At the r²SCAN shifted to the HSE06 gap level, SrAcTcN4 (P21/m, No. 11) shows a refractive index at 589 nm (nearly perpendicular to the ab plane) of 2.51, a refractive index at 589 nm (along b) of 2.53 and a refractive index at 589 nm (at 3° from a) of 2.67.

According to r²SCAN+rVV10 shifted to the HSE06 gap, C2H18N18 (P-1, No. 2) has a refractive index at 589 nm (at 44° from a) of 1.55, a refractive index at 589 nm (at 45° from b) of 1.73 and a refractive index at 589 nm (at 46° from a) of 2.12.

According to r²SCAN shifted to the HSE06 gap, CaCuMgF6 (P-31c) has a refractive index at 589 nm (across c) of 1.42 and a refractive index at 589 nm (along c) of 1.41.

According to r²SCAN shifted to the HSE06 gap, Er2P3N7 (P-421m, No. 113) has a refractive index at 589 nm (across c) of 2.16 and a refractive index at 589 nm (along c) of 2.25.

According to r²SCAN+rVV10 shifted to the HSE06 gap, RbNp2Cl7 (Cmmm, No. 65) has a refractive index at 589 nm (along a) of 1.74, a refractive index at 589 nm (along b) of 1.77 and a refractive index at 589 nm (along c) of 1.76.

According to r²SCAN shifted to the HSE06 gap, Ag2O (Cmcm) has a refractive index at 589 nm (along a) of 3.54, a refractive index at 589 nm (along b) of 3.36 and a refractive index at 589 nm (along c) of 3.23. Measurements on Ag2O (Pn-3m) find a refractive index of 2.7.

At the r²SCAN shifted to the HSE06 gap + spin-orbit coupling level, BiCdBr (Cm, No. 8) shows a refractive index at 589 nm (along b) of 2.94, a refractive index at 589 nm (at 52° from a) of 2.99 and a refractive index at 589 nm (at 24° from c) of 3.46.

According to r²SCAN+rVV10 shifted to the HSE06 gap, IrV2S6 (P-1, No. 2) has a refractive index at 589 nm (at 35° from b) of 3.24, a refractive index at 589 nm (at 28° from a) of 4.26 and a refractive index at 589 nm (at 53° from c) of 4.41.

According to r²SCAN shifted to the HSE06 gap, Na5NdW4O16 (I41/a, No. 88) has a refractive index at 589 nm (across c) of 1.85 and a refractive index at 589 nm (along c) of 1.86. In the lab, Na5NdW4O16 (I41/a) shows a refractive index of 1.75 (tetragonal).

According to r²SCAN+U+rVV10 shifted to the HSE06 gap, CuFeBr4 (C2221, No. 20) has a refractive index at 589 nm (along a) of 3.05, a refractive index at 589 nm (along b) of 3.05 and a refractive index at 589 nm (along c) of 3.09.

At the r²SCAN+rVV10 shifted to the HSE06 gap level, KPbPmBr6 (P-31c, No. 163) shows a refractive index at 589 nm (across c) of 1.95 and a refractive index at 589 nm (along c) of 1.90.

At the r²SCAN+rVV10 shifted to the HSE06 gap level, CsMnP (P4/nmm, No. 129) shows a refractive index at 589 nm (across c) of 3.38 and a refractive index at 589 nm (along c) of 3.11.

According to r²SCAN shifted to the HSE06 gap, Na3Th2NpN6 (C2/m) has a refractive index at 589 nm (perpendicular to the ab plane) of 2.34, a refractive index at 589 nm (along a) of 2.84 and a refractive index at 589 nm (along b) of 2.85.

At the r²SCAN+U shifted to the HSE06 gap level, Mn6O7F5 (P1, No. 1) shows a refractive index at 589 nm (at 30° from a) of 2.18, a refractive index at 589 nm (at 36° from b) of 2.46 and a refractive index at 589 nm (at 27° from c) of 2.53.

At the r²SCAN shifted to the HSE06 gap level, Li3Cr2TiSe6 (C2/m, No. 12) shows a refractive index at 589 nm (at 32° from c) of 2.72, a refractive index at 589 nm (at 13° from a) of 3.10 and a refractive index at 589 nm (along b) of 3.38.

According to r²SCAN shifted to the HSE06 gap, RbBrF6 (R-3m) has a refractive index at 589 nm (across c) of 1.74 and a refractive index at 589 nm (along c) of 1.75.

According to r²SCAN shifted to the HSE06 gap, CsSrHgF6 (Imma) has a refractive index at 589 nm (along a) of 2.11, a refractive index at 589 nm (along b) of 1.49 and a refractive index at 589 nm (along c) of 2.34.

According to r²SCAN shifted to the HSE06 gap + spin-orbit coupling, Cs2PbCl2F2 (I4/mmm, No. 139) has a refractive index at 589 nm (across c) of 1.75 and a refractive index at 589 nm (along c) of 1.87.

According to r²SCAN+rVV10 shifted to the HSE06 gap, C8H10Br3NO8Pb (P-1, No. 2) has a refractive index at 589 nm (at 26° from a) of 1.72, a refractive index at 589 nm (at 40° from b) of 1.95 and a refractive index at 589 nm (at 8° from c) of 1.97.

At the r²SCAN shifted to the HSE06 gap level, Li2CaPuO6 (R-3, No. 148) shows a refractive index at 589 nm (across c) of 2.36 and a refractive index at 589 nm (along c) of 2.17.

At the r²SCAN+U+rVV10 shifted to the HSE06 gap level, MgNiCo5O12 (P1, No. 1) shows a refractive index at 589 nm (perpendicular to the ab plane) of 2.52, a refractive index at 589 nm (nearly perpendicular to the ac plane) of 3.22 and a refractive index at 589 nm (at 4° from a) of 3.25.

According to r²SCAN+rVV10 shifted to the HSE06 gap, Bi2AlS4Br (C2/m, No. 12) has a refractive index at 589 nm (along c) of 3.00, a refractive index at 589 nm (along b) of 3.25 and a refractive index at 589 nm (perpendicular to the bc plane) of 3.26.

According to r²SCAN+rVV10 shifted to the HSE06 gap, Tl2PbAuBr6 (P-1) has a refractive index at 589 nm (at 34° from b) of 1.20, a refractive index at 589 nm (at 65° from c) of 2.25 and a refractive index at 589 nm (at 27° from c) of 2.49.

At the r²SCAN shifted to the HSE06 gap level, Cs5BiMo4O16 (C2/c, No. 15) shows a refractive index at 589 nm (along b) of 1.91, a refractive index at 589 nm (nearly perpendicular to the bc plane) of 1.92 and a refractive index at 589 nm (at 4° from c) of 1.93.

According to r²SCAN shifted to the HSE06 gap, Ba2Ta6O15(TeO3)2 (C2/m, No. 12) has a refractive index at 589 nm (along c) of 2.03, a refractive index at 589 nm (perpendicular to the bc plane) of 2.11 and a refractive index at 589 nm (along b) of 2.13.

At the r²SCAN shifted to the HSE06 gap level, Ba4GaTaO8 (Cmmm, No. 65) shows a refractive index at 589 nm (along a) of 2.03, a refractive index at 589 nm (along b) of 2.04 and a refractive index at 589 nm (along c) of 2.03.

According to r²SCAN shifted to the HSE06 gap, Ba2PbTeO6 (C2/m, No. 12) has a refractive index at 589 nm (along b) of 2.16, a refractive index at 589 nm (at 14° from a) of 2.16 and a refractive index at 589 nm (at 21° from c) of 2.20.

According to r²SCAN shifted to the HSE06 gap, HfAs8O18 (C2/c, No. 15) has a refractive index at 589 nm (along b) of 1.87, a refractive index at 589 nm (at 30° from c) of 1.89 and a refractive index at 589 nm (at 39° from a) of 1.93.

At the r²SCAN shifted to the HSE06 gap level, ErS2 (P21/c, No. 14) shows a refractive index at 589 nm (along a) of 2.80, a refractive index at 589 nm (along b) of 3.24 and a refractive index at 589 nm (along c) of 3.64.

At the r²SCAN shifted to the HSE06 gap + spin-orbit coupling level, Li3Mg5GeBi3 (R3m, No. 160) shows a refractive index at 589 nm (across c) of 4.19 and a refractive index at 589 nm (along c) of 4.09.

At the r²SCAN shifted to the HSE06 gap level, KAs4O6(N3) (P6/mmm, No. 191) shows a refractive index at 589 nm (across c) of 1.87 and a refractive index at 589 nm (along c) of 2.02.

According to r²SCAN+U shifted to the HSE06 gap, AgCrP2O7 (P21/c, No. 14) has a refractive index at 589 nm (nearly perpendicular to the bc plane) of 1.78, a refractive index at 589 nm (at 9° from c) of 1.80 and a refractive index at 589 nm (along b) of 1.80.